Computed values

Task: estimate the PET-OMat-S (machine-learned potential) result for GaAlP2 (R3m) (on the lattice of GaAlAs2).
Answer: C44 39.48 GPa, Poisson's ratio (Hill) 0.121, longitudinal wave speed cL in a polycrystal 5.990 km s⁻¹, polycrystalline shear wave velocity 3.932 km s⁻¹ and θD from the mean sound velocity 446.5 K